Computed values

| Formula | Space group | System | measured | Functional | Remark | Result |
|---|---|---|---|---|---|---|
| Al1 Cu1 Zr1 | P-6m2, hexagonal | - | - | LDA | - | near-Fermi-level density of states (DOS, window half-width ≈ 0.4 eV) 0.612 states/eV per atom |
| Co1 Zn1 Zr2 | P4/mmm, tetragonal | substitutional magnesium on the zinc site, 1 in 8 | - | PET-OMat-S (machine-learned potential) | - | substitution energy E_sub 1.0 eV |
| Cr1 Zn4(110) surface | I4/m, tetragonal | 8.4 Å film | - | r2SCAN | - | total magnetic moment per atom 0.7 μ_B/atom |
| Ga (elemental gallium) | Cmcm, orthorhombic | (110) face, 13.1 Å film | Ga (Cmce): mean surface energy 0.77 J/m² (293 K) | LDA | doubtful: it includes the strain energy of another functional's geometry | surface energy σ 0.6 J m-2 |
| Mn3 O7 Zn1 | R-3, rhombohedral | substitutional silver on the zinc site, 1 in 4 | - | HSE06 | not the ground state | calculated largest spacing between adjacent energy levels near the Fermi level 1.706 eV; calculated E_gap (HOMO-LUMO) 1.110 eV; total spin moment ms of the cell 35 μB; maximum spin magnetic moment on a single atom 2.999 μB |
| Cd1 Pb3 Sn1 Te5 | Cm, monoclinic | - | - | PET-OMat-S (machine-learned potential) | without LO-TO splitting | maximum zone-center phonon frequency (no LO-TO splitting) 129 cm⁻¹ |
| Co4 Ga3 Zn1(10-10) surface | R-3m, rhombohedral | 5.8 Å film | - | PBEsol | - | work function Φ 4.6 eV |
| Co5 Cr1(010) surface | Cm, monoclinic | 6.2 Å film | - | r2SCAN | - | calculated VBM–CBM gap 0.0 eV |
| CrAu8Ag2 | P-1 | (001) surface, 22.7 Å film | - | PBEsol | not the ground state | surface energy σ 1.3 J m-2 |
| Mo2 S1 Se1 Te2 | Cm, monoclinic | two-dimensional (2D) nanosheet, 2 layers | - | HSE06+D3 | doubtful | E_vac − E_CBM 3.9 eV |
| Cr3 Ge2 Mo3 | R32, rhombohedral | - | - | MACE-MPA-0 (machine-learned potential) | - | volume per atom 14 A^3/atom |
| In3 O2 Y6(101) surface | I4/mmm, tetragonal | 4.6 Å film | - | r2SCAN | - | surface energy σ 1.0 J m-2 |
| Ca1 Ga5 Sc4 | P4/mmm, tetragonal | - | - | r2SCAN | - | volume per atom 20 A^3/atom |
| Nb2 Ru6 Ta1 Ti3 | P-3m1, trigonal | - | - | optB86b-vdW | - | near-Fermi-level density of states (DOS, window half-width ≈ 0.4 eV) 1.152 states/eV per atom |
| Fe2Pt | I41/amd | - | - | PBEsol | - | total magnetic moment per atom 1.9 μ_B/atom |
| Ba2Pd6BAs | C2/m | - | - | PBEsol | - | near-Fermi-level density of states (DOS, window half-width ≈ 0.4 eV) 0.508 states/eV per atom |